First-principles data

At the ωB97X-D3(BJ) level, the Rh(C2H5)F5···Zn(C2H5)F product complex formed by gas-phase ligand exchange between RhF6 and Zn(C2H5)2 (on the quartet potential energy surface) shows a Zn–F separation for the bond created by the reaction of 1.78 angstrom and a MBO(Zn–F) for the bond formed during the reaction of 0.81.